formula  space group  method  result
KAl(CO$_3$)(OH)$_2$  Cmcm, #63  r2SCAN  K RMS displacement per axis at 298 K 0.142 Å; Al RMS displacement per axis at 298 K 0.106 Å; H RMS displacement per axis at 298 K 0.162 Å; C RMS displacement per axis at 298 K 0.108 Å; O RMS displacement per axis at 298 K 0.123 Å
Sc$_3$Hf$_5$N$_8$  R$\bar{3}$m, #166  r2SCAN  Sc RMS displacement per axis at 298 K 0.056 Å; Hf RMS displacement per axis at 298 K 0.051 Å; N RMS displacement per axis at 298 K 0.060 Å
beta-Cs$_2$SO$_4$  -  r2SCAN  Cs RMS displacement per axis at 298 K 0.144 Å; S RMS displacement per axis at 298 K 0.120 Å; O RMS displacement per axis at 298 K 0.159 Å
Ca$_3$NbN$_3$  Cmcm, #63  r2SCAN  Ca RMS displacement per axis at 298 K 0.085 Å; Nb RMS displacement per axis at 298 K 0.066 Å; N RMS displacement per axis at 298 K 0.092 Å
YAgW$_2$O$_8$  P2/c, #13  r2SCAN  Ag RMS displacement per axis at 298 K 0.113 Å; Y RMS displacement per axis at 298 K 0.095 Å; W RMS displacement per axis at 298 K 0.080 Å; O RMS displacement per axis at 298 K 0.108 Å
CaFeOSe  Pnma, #62  r2SCAN  Ca RMS displacement per axis at 298 K 0.098 Å; Fe RMS displacement per axis at 298 K 0.105 Å; O RMS displacement per axis at 298 K 0.096 Å; Se RMS displacement per axis at 298 K 0.097 Å
Sm$_3$InN  Pm$\bar{3}$m, #221  r2SCAN  Sm RMS displacement per axis at 298 K 0.083 Å; In RMS displacement per axis at 298 K 0.088 Å; N RMS displacement per axis at 298 K 0.076 Å
Rb4In2S5  P-1  r2SCAN+rVV10  Rb RMS displacement per axis at 298 K 0.196 Å; In RMS displacement per axis at 298 K 0.129 Å; S RMS displacement per axis at 298 K 0.155 Å
KZnSb  P6$_3$/mmc, #194  r2SCAN+rVV10  K RMS displacement per axis at 298 K 0.144 Å; Zn RMS displacement per axis at 298 K 0.119 Å; Sb RMS displacement per axis at 298 K 0.119 Å
SrCaZnP$_2$  Cmc2$_1$, #36  r2SCAN  Sr RMS displacement per axis at 298 K 0.104 Å; Ca RMS displacement per axis at 298 K 0.093 Å; Zn RMS displacement per axis at 298 K 0.101 Å; P RMS displacement per axis at 298 K 0.089 Å
Sr$_2$HfSnO$_6$  P2$_1$/c, #14  r2SCAN  Sr RMS displacement per axis at 298 K 0.084 Å; Hf RMS displacement per axis at 298 K 0.054 Å; Sn RMS displacement per axis at 298 K 0.052 Å; O RMS displacement per axis at 298 K 0.086 Å
AlGeTe  R-3m  r2SCAN+rVV10  Al RMS displacement per axis at 298 K 0.118 Å; Ge RMS displacement per axis at 298 K 0.111 Å; Te RMS displacement per axis at 298 K 0.116 Å